SiHMe3 adsorbed on fluorinated bixbyite Y2O3(111), with 3.1 bridging F per nm² (coverage 0.52 per nm², intact) was studied in r²SCAN+rVV10, where its E_def,surf equals 0.10 eV, its adsorbate contribution to the deformation energy equals 0.07 eV, its interaction energy (E_int) of the distorted fragments, adsorbate and surface equals -1.05 eV and its nonlocal dispersion contribution to the adsorption energy equals -0.38 eV.

Within r²SCAN+rVV10, WOCl₄/CoSi₂(111), clean surface, Si-Co-Si trilayer termination (coverage 0.91 per nm², intact) (remark: partly dissociated, with a bond stretched by over 18%; at best metastable, as a reacted form is lower in r2SCAN+rVV10) is found to have an E_def,surf of 0.52 eV, an adsorbate contribution to the deformation energy of 4.18 eV, an interaction energy (E_int) of the distorted fragments, adsorbate and surface of -6.97 eV, a nonlocal dispersion contribution to the adsorption energy of -0.70 eV, a ΔZPE of adsorption of 0.00 eV and a highest harmonic ν̃ of the adsorbate of 697 cm^-1.